HSE06 run on Ba2LuCu3O6 in P4/mmm finished: calculated smallest direct gap = 3.10 eV
r2SCAN run on Hf2In in P63/mmc finished: average interband dielectric loss factor ε″ over the 800–2500 nm band = 22
r2SCAN shifted to the HSE06 gap run on ordered ScPtSb0.5As0.5 in Pm, #6 finished: refractive index at 589 nm in a direction 34° from the a axis = 4.80, RI at 589 nm (54° from the c axis) = 4.83, RI at 589 nm (along b) = 4.87
r2SCAN run on CuPd5Pt2 in Immm, #71 finished: modulus of rigidity = 61.1 GPa, elastic modulus (E) = 167 GPa, transverse contraction ratio = 0.37, ρ = 14 g/cm3, bulk modulus −V(∂P/∂V) = 206 GPa, A_U = 0.83
r2SCAN run on CaCuN in C2/c, #15 finished: energy above the convex hull = 27 meV per atom, cohesive energy = 4.22 eV/atom, ρ = 4.22 g/cm3
r2SCAN run on C2NZr6 in P-31m, #162 finished: electric field gradient V_zz at N = -0.02 ×10²¹ V/m²
r2SCAN+rVV10 run on ordered W0.5Mo0.5TeSe in P3m1, #156 finished: K_0 = 46 GPa
r2SCAN run on F8RaY2 in C2/m, #12 finished: n-type DOS effective mass = 0.86 m0, electron effective density of states (Nc) at 300 K = 2e+19 per cm³, energy separation between the two lowest conduction bands = 0.47 eV, effective mass of a hole (m*_h) = 18 m0, hole DOS effective mass = 12 m0, effective density of states in the valence band at 300 K = 1.1e+21 per cm³
r2SCAN run on AgAu3Zn in P-1 finished: imaginary dielectric function ε_2 (interband only) at 0.5 eV = 105, imaginary dielectric function ε_2 (interband only) at 0.75 eV = 55, imaginary dielectric function ε_2 (interband only) at 1 eV = 29, imaginary dielectric function ε_2 (interband only) at 1.25 eV = 15, imaginary dielectric function ε_2 (interband only) at 1.5 eV = 8.6, imaginary dielectric function ε_2 (interband only) at 2 eV = 4.5
r2SCAN run on Al2CaPd3 in P6/mmm, #191 finished: Pd 4d orbital occupancy per atom = 9.4, occupied Pd 4d band center relative to the Fermi level = -3.60 eV, Al 3p orbital occupancy per atom = 2.3, occupied Al 3p band center relative to the Fermi level = -3.27 eV
r2SCAN run on CuNi9Ti2 in P4/mmm, #123 finished: real dielectric function ε_1(633 nm) = -8.2, imaginary part of the dielectric constant at a wavelength of 633 nm = 33
r2SCAN run on BaO2PU in Cmcm, #63 finished: n-type DOS effective mass = 2.6 m0, electron effective density of states (Nc) at 300 K = 1e+20 per cm³, energy separation to the next conduction band of the same spin = 0.31 eV, effective mass of a hole (m*_h) = 24 m0, hole DOS effective mass = 18 m0, effective density of states in the valence band at 300 K = 2e+21 per cm³
r2SCAN+U run on F9K3Mn2Zn in P-3m1, #164 finished: volume = 14.2 Å^3/atom
r2SCAN+rVV10 shifted to the HSE06 gap run on C18H17NO3S in P-1 finished: real part of the refractive index at 589 nm with the electric field 46° off the b axis = 1.58, RI at 589 nm (39° from the c axis) = 2.06, refractive index at 589 nm in a direction 39° from the a axis = 2.40
r2SCAN run on K2OsO2(OH)4 in I4/mmm finished: average Bader volume of K = 17.2 Å³, average Bader volume of Os = 9.8 Å³, average Bader volume of O = 14.5 Å³, average Bader volume of H = 1.9 Å³
r2SCAN run on Na1.5Li1.5AlF6 garnet finished: average Bader volume of Na = 8.1 Å³, average Bader volume of Li = 2.9 Å³, average Bader volume of Al = 3.0 Å³, average Bader volume of F = 14.9 Å³